Calculated properties

## freestanding ZrO$_2$ membrane with (001) faces and 8 cation layers, derived from the monoclinic P21/c polymorph, with 2 adsorbed H$_2$O per face in a 27 Å² surface unit cell
one-shot HSE06 on r2SCAN+rVV10 orbitals and geometries results
remark: the same calculation in r2SCAN+rVV10 missed its lab check
surface energy per unit area (mean of both faces, relative to the crystal and free H2O at 0 K): 0.03 J m⁻²
mean H$_2$O uptake energy per molecule, relative to the adsorbate-free film (negative if downhill): -1.219 eV

## freestanding Hf$_{0.5}$Zr$_{0.5}$O$_2$ membrane with (001) faces and 6 cation layers, derived from the monoclinic P21/c polymorph, Hf/Zr in alternate layers, double-sided adsorption, 1 NH$_3$ per side, cell area 27 Å²
one-shot HSE06 on r2SCAN+rVV10 orbitals and geometries results
remark: not checked against measurements
surface energy per unit area (mean of both faces, relative to the crystal and free NH3 at 0 K): 0.81 J m⁻²
E$_{form}$ from bulk monoclinic P21/c and free molecular NH$_3$ at 0 K: 222.8 meV per cation
total energy of the corresponding bulk phase relative to the bulk m-phase (P21/c): 0.1 meV per cation
mean NH$_3$ uptake energy per molecule, relative to the adsorbate-free film (negative if downhill): -1.226 eV

## a free-standing (001) film of 6 cation layers cut from monoclinic (P21/c) HfO2, at -1.5% biaxial strain, bare
r2SCAN on r2SCAN+rVV10 geometries results
remark: not checked against measurements
surface energy per unit area (mean of both faces, relative to the equally strained crystal): 1.70 J m⁻²
energy relative to the unstrained bulk monoclinic (P21/c) phase: 478.8 meV per cation
relative energy of the identically strained bulk counterpart (unstrained monoclinic P21/c bulk taken as zero): 27.4 meV per cation
size of the vacuum-level shift from one face to the other: 0.00 eV